First-principles data

formula  symmetry  method  principal component of the electric field gradient at the gold site [×10²¹ V/m²]  EFG asymmetry parameter η at the Au site  abs(C<sub>Q</sub>) for Au [MHz]  highest ν<sub>NQR</sub>(Au) [MHz]
Ag5AuTe4  C2/m, no. 12  r2SCAN+rVV10  -22.9  0.25  303  153